In₃Pd₂Ba₈ [C2/m] / r²SCAN / occupation n_5p per Ba atom: 6.0 / barium 5p band centre (filled states only, Fermi level at zero): -14.35 eV / occupation n_4d per Pd atom: 9.7 / palladium 4d band centre (filled states only, Fermi level at zero): -2.77 eV / occupation n_5s per In atom: 1.6 / indium 5s band centre (filled states only, Fermi level at zero): -4.99 eV
GeO₂ [C2/c] / r²SCAN / stiffness coefficient c46: 19.9 GPa